the gas-phase dissociative electron attachment e⁻ + ZrMe(OMe) → ZrMe⁻ + OCH3 by PBE0-D3(BJ)//ωB97X-D3(BJ) (remark: not checked against measurements; a ground state's spin is unsure) → thermochemical threshold energy at 0 K 4.24 eV
the gas-phase ion-pair formation e⁻ + AlMe(OtBu) → AlMe⁺ + OtBu⁻ + e⁻ by r2SCAN-D4//ωB97X-D3(BJ) (remark: not checked against measurements) → thermochemical threshold energy at 0 K 9.43 eV
gas-phase dissociative ionization e⁻ + ZrCl3(OiPr) → ZrCl2(OiPr) + Cl⁺ + 2 e⁻ by B2GP-PLYP-D3(BJ)//ωB97X-D3(BJ) (remark: not checked against measurements) → thermochemical threshold energy at 0 K 17.95 eV
gas-phase DEA channel Ir(SiH3)(CO)4 + e⁻ → Ir(CO)4⁻ + SiH3 by B2GP-PLYP-D3(BJ)//ωB97X-D3(BJ) (remark: not checked against measurements) → thermochemical threshold energy at 0 K -0.06 eV
InCl(AsH3) + Cl⁻ channel of DEA to gaseous InCl2(AsH3) by B2GP-PLYP-D3(BJ)//ωB97X-D3(BJ) (remark: not checked against measurements) → thermochemical threshold energy at 0 K -1.54 eV
the gas-phase dissociative ionization e⁻ + SiCpMe2 → SiMe2 + Cp⁺ + 2 e⁻ by r2SCAN-D4//ωB97X-D3(BJ) (remark: not checked against measurements) → thermochemical threshold energy at 0 K 10.36 eV
the gas-phase ion-pair formation e⁻ + CdBr → Cd⁺ + Br⁻ + e⁻ by r2SCAN-D4//ωB97X-D3(BJ) (remark: not checked against measurements) → thermochemical threshold energy at 0 K 7.24 eV
dissociative ionization of gas-phase TeCl(NCO) by electron impact to give Te(NCO)⁺ + Cl + 2e⁻ by B2GP-PLYP-D3(BJ)//ωB97X-D3(BJ) (remark: not checked against measurements) → thermochemical threshold energy at 0 K 11.15 eV
gas-phase ion-pair formation e⁻ + WO(OMe)2 → W(OMe)2⁺ + O⁻ + e⁻ by CCSD(T)//ωB97X-D3(BJ) (remark: not checked against measurements) → thermochemical threshold energy at 0 K 12.60 eV
the gas-phase dissociative electron attachment e⁻ + TeO2(OH)2 → TeO2(OH) + OH⁻ by ωB97M-V//ωB97X-D3(BJ) (remark: not checked against measurements) → thermochemical threshold energy at 0 K 0.96 eV
the gas-phase dissociative electron attachment e⁻ + TiCl4(NMe3) → TiCl3(NMe3) + Cl⁻ by r2SCAN-D4//ωB97X-D3(BJ) (remark: not checked against measurements) → thermochemical threshold energy at 0 K -0.16 eV
the gas-phase dissociative electron attachment e⁻ + LaH(NHMe)2 → La(NHMe)2 + H⁻ by PBE0-D3(BJ)//ωB97X-D3(BJ) (remark: not checked against measurements) → thermochemical threshold energy at 0 K 2.18 eV